First-principles data

Cs5AuO2Se (P4/mmm) | HSE06 (remark: without LO-TO splitting) | highest Γ-point phonon frequency 581 cm-1
Pb2ZnSe3 (Cc) | MVS | effective mass of electrons 0.44 m₀
tetragonal ScZrIr2 (P4/mmm) | HISS+SOC | electronic DOS in a window of about ±0.2 eV centered on the Fermi energy 0.291 states/eV per atom | mean Fermi velocity ⟨v_F⟩ 7.090 10⁵ m/s
orthorhombic LuSi (lutetium monosilicide) (Cmcm), on the lattice of ScSi | r2SCAN | electron-phonon coupling strength λ 0.244 | electron mean free path λ (300 K) 10.87 nm
orthorhombic V3MoSi2 (Fmm2) | r2SCAN+SOC | electronic DOS in a window of about ±0.2 eV centered on the Fermi energy 0.973 states/eV per atom
monoclinic Tl2In3P3S3 (Pm) | PBEsol | theoretical lowest direct bandgap 0.255 eV
orthorhombic In4GaP3As2 (Imm2) | HSE06 | theoretical VBM–CBM gap 0.96 eV
monoclinic CaMgSe2 (C2/m) | r2SCAN | heat of formation -1.78 eV/atom
rhombohedral W4Nb3 (R3m) | LDA | average volume per atom 16.1 Å3/atom
rhombohedral Cd2Hg5Te7 (R3m) | r2SCAN | average volume per atom 35.4 Å3/atom
spinel CdGa2O4 (Fd-3m) | PBEsol | maximum zone-centre phonon frequency ω_max of the modelled cell 693.3 cm-1
B3 magnesium selenide | DD-r2SCANH | theoretical VBM–CBM gap 4.47 eV; vs measured: band gap 4.05 eV (zinc blende, 300 K)
rhombohedral Th3P4 (trithorium tetraphosphide) (R-3m) | mTASK (remark: doubtful) | directionally averaged hole effective mass (harmonic mean) 0.161 m₀
hexagonal Mo3Ru2Ni (P-6m2) | SevenNet-0 (machine-learned potential) | elastic tensor component C11 244.5 GPa | elastic tensor component C12 281.8 GPa | elastic tensor component C13 205.6 GPa | elastic tensor component C33 355.3 GPa | elastic tensor component C44 33.42 GPa
rhombohedral In4AsBi3 (R3m) | optPBE-vdW | theoretical VBM–CBM gap 0.00 eV
hexagonal Sc4SnC2Sb (P-6m2) | HSE06 | average volume per atom 18.0 Å3/atom